Simulation summary

According to DFT-r2SCAN, fcc Ir(100) with one adsorbed Ta atom per cell (118 Å² surface cell) has an average interfacial Ir-Ta bond length (added atoms to substrate) of 2.68 Å.

At the DFT-r2SCAN level, fcc Ir(100) under a thin melt-quenched TaN layer (layer of 44 atoms per nm², mean of 2 samples, 118 Å² surface cell) (remark: a learned potential made the layer) shows an average interfacial Ir-Ta bond length (added atoms to substrate) of 2.80 Å.